According to AMSET without the carriers' screening of phonons (r²SCAN's bands fitted to HSE06's, with spin-orbit coupling), ordered SiTe0.5S0.5 in Cc (temperature: 900, bands: hse06, carriers: holes, doping: 19) has a mobility of holes at 900 K by AMSET of 10 cm²/(V s), a mobility of holes at 900 K by AMSET along the second-best axis of 6 cm²/(V s), a share of polar phonons in the pure crystal's scattering of holes at 900 K of 91 %, a rate at which polar phonons scatter holes in the pure crystal at 900 K of 180.8 per ps, a mobility with 10¹⁹ holes per cm³ at 900 K by AMSET of 9 cm²/(V s) and a conductivity with 10¹⁹ holes per cm³ at 900 K by AMSET of 14 S/cm. According to AMSET without the carriers' screening of phonons (r²SCAN's bands fitted to HSE06's, with spin-orbit coupling), ordered AgIn0.5Ga0.5TeSe in C2 (temperature: 900, bands: hse06, carriers: holes, doping: 19) has a mobility of holes at 900 K by AMSET of 12 cm²/(V s), a mobility of holes at 900 K by AMSET along the second-best axis of 12 cm²/(V s), a share of polar phonons in the pure crystal's scattering of holes at 900 K of 90 %, a rate at which polar phonons scatter holes in the pure crystal at 900 K of 148.8 per ps, a mobility with 10¹⁹ holes per cm³ at 900 K by AMSET of 11 cm²/(V s) and a conductivity with 10¹⁹ holes per cm³ at 900 K by AMSET of 17 S/cm. According to AMSET without the carriers' screening of phonons (r²SCAN's bands fitted to HSE06's, with spin-orbit coupling), NaBiTeSe in F-43m has a mobility of holes at 900 K by AMSET of 1 cm²/(V s), a peak power factor with holes at 900 K by AMSET of 7.8 μW/(cm K²), a Seebeck coefficient with 10¹⁹ holes per cm³ at 900 K by AMSET of 596 μV/K, a peak figure of merit with holes at 900 K for an assumed lattice of 0.57, a mobility of holes at 900 K by AMSET along the second-best axis of 1 cm²/(V s) and a rate at which polar phonons scatter holes in the pure crystal at 900 K of 682.6 per ps. At the AMSET without the carriers' screening of phonons (r²SCAN's bands fitted to HSE06's, with spin-orbit coupling) level, the yttrium gold telluride YAuTe2 in P3m1 (temperature: 900, bands: hse06, carriers: holes, doping: 19) shows a mobility of holes at 900 K by AMSET of 28 cm²/(V s), a mobility of holes at 900 K by AMSET along the second-best axis of 24 cm²/(V s), a share of polar phonons in the pure crystal's scattering of holes at 900 K of 95 %, a rate at which polar phonons scatter holes in the pure crystal at 900 K of 132.8 per ps, a mobility with 10¹⁹ holes per cm³ at 900 K by AMSET of 27 cm²/(V s) and a conductivity with 10¹⁹ holes per cm³ at 900 K by AMSET of 43 S/cm. According to AMSET without the carriers' screening of phonons (r²SCAN's bands fitted to HSE06's, with spin-orbit coupling), ordered SnAs1.5P0.5 in Cm (temperature: 900, bands: hse06, carriers: holes, doping: 19) has a mobility of holes at 900 K by AMSET of 64 cm²/(V s), a mobility of holes at 900 K by AMSET along the second-best axis of 61 cm²/(V s), a share of polar phonons in the pure crystal's scattering of holes at 900 K of 78 %, a rate at which polar phonons scatter holes in the pure crystal at 900 K of 33.9 per ps, a mobility with 10¹⁹ holes per cm³ at 900 K by AMSET of 49 cm²/(V s) and a conductivity with 10¹⁹ holes per cm³ at 900 K by AMSET of 78 S/cm.